Simulation summary

- methylated a-SiO<sub>2</sub> (SiOCH model) with 2.8 Si-CH<sub>3</sub> and 1.4 OH per nm², (tert-butylimido)tris(dimethylamido)tantalum adsorbed, 1.45 nm² slab cell, gas phase at 10 Pa: transition-state theory on r2SCAN+rVV10 (remark: not checked against measurements; one patch of a glass that a learned potential made; the slab may have a lower form) log10 of the equilibrium fractional coverage by the intact molecule at 250 °C, ignoring reactions -8.8
- bare copper(111), bis(cyclopentadienyl)ruthenium adsorbed on a full inhibitor layer of acetic acid (bound by AcOH → C2H3O2* + ½ H2; 6.7 per nm²), less one molecule per cell,, 1.48 nm² slab cell, gas phase at 10 Pa: transition-state theory on rev-vdW-DF2//r2SCAN+rVV10 (remark: not checked against measurements; with estimated vibrations) log10 of the equilibrium fractional coverage by the intact molecule at 250 °C, ignoring reactions -8.4
- β-Si3N4(0001) with 6.0 OH and 6.0 NH per nm², HfCl4 adsorbed on a full inhibitor layer of bis(dimethylamino)dimethylsilane (bound by SiMe2(NMe2)2 + H* → SiC4H12N* + C2H7N; 2.0 per nm²), 1.50 nm² cell, gas at 10 Pa: transition-state theory on r2SCAN+rVV10 (remark: not checked against measurements; the slab has a lower form; with estimated vibrations) log10 of the equilibrium fractional coverage by the intact molecule at 250 °C, ignoring reactions -6.1
- amorphous Al<sub>2</sub>O<sub>3</sub> with 7.2×10¹⁴ OH/cm², Mo(CO)6 adsorbed on a full inhibitor layer of butylphosphonic acid (bound by BuPO3H2 + OH* → PC4H10O3* + H2O; 5.4 per nm²), less one molecule per cell,, 1.11 nm² slab cell, gas phase at 10 Pa: transition-state theory on r2SCAN+rVV10 (remark: not checked against measurements; one patch of a glass that a learned potential made; the reference layer relaxed to a lower form; the slab has a lower form; with estimated vibrations) log10 of the equilibrium fractional coverage by the intact molecule at 250 °C, ignoring reactions -7.4
- clean TiN(100) surface, MoOCl4 adsorbed on a full inhibitor layer of butylphosphonic acid (bound by BuPO3H2 → PC4H10O3* + ½ H2; 5.6 per nm²), less one molecule per cell,, 1.78 nm² slab cell, gas phase at 10 Pa: transition-state theory on r2SCAN+rVV10 (remark: not checked against measurements; each molecule is taken to wait as the bound ion; the adsorbed precursor is ionized, so this holds only at about one per cell; with estimated vibrations) log10 of the equilibrium fractional coverage by the intact molecule at 400 °C, ignoring reactions 0.0
- bare ruthenium(0001), tetrakis(dimethylamido)hafnium adsorbed on a full inhibitor layer of hexamethyldisilazane (bound by SiMe3(NHSiMe3) → Si2C6H18N* + ½ H2; 1.9 per nm²), 1.57 nm² slab cell, gas phase at 10 Pa: transition-state theory on r2SCAN+rVV10 (remark: not checked against measurements; with estimated vibrations) log10 of the equilibrium fractional coverage by the intact molecule at 250 °C, ignoring reactions -9.3
- bare tungsten(110), (2,4-dimethylpentadienyl)(ethylcyclopentadienyl)ruthenium adsorbed, 1.13 nm² slab cell, gas phase at 10 Pa: transition-state theory on r2SCAN+rVV10 (remark: crowded by its periodic images; the adsorbed molecule has a nearly broken bond) log10 of the equilibrium fractional coverage by the intact molecule at 250 °C, ignoring reactions 0.0
- bare molybdenum(110), MoO2Cl2 adsorbed on a full inhibitor layer of 1,3-dimethylimidazol-2-ylidene (bound by IMe → C5H7N2* + ½ H2; 2.6 per nm²), less one molecule per cell,, 1.54 nm² slab cell, gas phase at 10 Pa: transition-state theory on r2SCAN+rVV10 (remark: not checked against measurements; its electronic state is in doubt; with estimated vibrations) log10 of the equilibrium fractional coverage by the intact molecule at 400 °C, ignoring reactions 0.0
- amorphous HfO<sub>2</sub> with 6.7×10¹⁴ OH/cm², tetrakis(tert-butoxo)hafnium adsorbed on a full inhibitor layer of ethanol (bound by EtOH + OH* → C2H5O* + H2O; 5.9 per nm²), 1.19 nm² slab cell, gas phase at 10 Pa: transition-state theory on r2SCAN+rVV10 (remark: not checked against measurements; crowded by its periodic images; one patch of a glass that a learned potential made; with estimated vibrations) log10 of the equilibrium fractional coverage by the intact molecule at 250 °C, ignoring reactions -8.4